C₅H₉N₂O₈Sm [C222₁] by r2SCAN+rVV10 → nitrogen 2p occupation number per atom 4.1, mean energy of the filled nitrogen 2p states measured from the valence band edge -5.23 eV, hydrogen 1s occupation number per atom 0.7, mean energy of the filled hydrogen 1s states measured from the valence band edge -5.88 eV, samarium 5d occupation number per atom 1.2, mean energy of the filled samarium 5d states measured from the valence band edge -3.75 eV
C15H17NO5S2 [P21] by r2SCAN+rVV10 → carbon 2p occupation number per atom 2.7, mean energy of the filled carbon 2p states measured from the valence band edge -5.39 eV, hydrogen 1s occupation number per atom 0.6, mean energy of the filled hydrogen 1s states measured from the valence band edge -5.89 eV, oxygen 2p occupation number per atom 4.6, mean energy of the filled oxygen 2p states measured from the valence band edge -3.76 eV
C₈H₁₁Cl₂O₂PPd [P-1] by r2SCAN+rVV10 → phosphorus 3p occupation number per atom 1.8, mean energy of the filled phosphorus 3p states measured from the valence band edge -5.24 eV, oxygen 2p occupation number per atom 4.3, mean energy of the filled oxygen 2p states measured from the valence band edge -4.29 eV, chlorine 3p occupation number per atom 5.5, mean energy of the filled chlorine 3p states measured from the valence band edge -1.98 eV
AuGeS [Pca2₁] by r2SCAN → gold 5d occupation number per atom 9.4, barycentre of the filled part of the Au 5d band referenced to the Fermi energy -5.17 eV, germanium 4s occupation number per atom 1.7, barycentre of the filled part of the Ge 4s band referenced to the Fermi energy -8.26 eV, germanium 4p occupation number per atom 2.4, barycentre of the filled part of the Ge 4p band referenced to the Fermi energy -4.21 eV
MgCoCl₄·8H₂O [P-1] by r2SCAN+U+rVV10 → chlorine 3p occupation number per atom 5.6, mean energy of the filled chlorine 3p states measured from the valence band edge -1.39 eV
La3Rh7Pd2 [R-3m] by r2SCAN → lanthanum 5d occupation number per atom 2.1, barycentre of the filled part of the La 5d band referenced to the Fermi energy -2.53 eV, lanthanum 4f occupation number per atom 0.2, barycentre of the filled part of the La 4f band referenced to the Fermi energy -1.75 eV, rhodium 4d occupation number per atom 8.2, barycentre of the filled part of the Rh 4d band referenced to the Fermi energy -2.26 eV
Na₂Cr₂SnSe₆ [C2/m] by r2SCAN → chromium 3d occupation number per atom 4.7, mean energy of the filled chromium 3d states measured from the valence band edge -1.83 eV, tin 5s occupation number per atom 1.3, mean energy of the filled tin 5s states measured from the valence band edge -7.60 eV, tin 5p occupation number per atom 2.0, selenium 4p occupation number per atom 4.7
Sn3AsSe2 [I4/mmm] by r2SCAN+rVV10 → tin 5s occupation number per atom 1.8, barycentre of the filled part of the Sn 5s band referenced to the Fermi energy -6.23 eV, tin 5p occupation number per atom 1.9, arsenic 4s occupation number per atom 1.7, barycentre of the filled part of the As 4s band referenced to the Fermi energy -10.78 eV, arsenic 4p occupation number per atom 3.6